Simulation summary

ellisite (AsS3Tl3) (No. 160) was studied in r²SCAN+rVV10, where its formation enthalpy equals -0.30 eV per atom. RbMn2Sb2 (I4/mmm) was studied in DFT-r2SCAN, where its formation enthalpy equals -0.41 eV per atom. Within DFT-PBE, Th2S3-type Ti2O3 (Pnma) is found to have a D_calc of 5.15 g/cm^3, an energy above the convex hull of competing phases of 57 meV atom⁻¹, a cohesive energy of the solid of 6.82 eV per atom and an electronic density of states at the Fermi level N(E_F) of 0.43 per eV per atom. As measured, Ti2O3 (R-3c) has a cohesive energy of 6.641 eV per atom (heats of formation). As measured, Ti2O3 (trigonal, R-3c) has a density of 4.6 g/cm³. LiHoO2 (I41/amd) was studied in DFT-r2SCAN, where its D_calc equals 6.76 g/cm^3 and its energy above the convex hull of competing phases equals 23 meV atom⁻¹.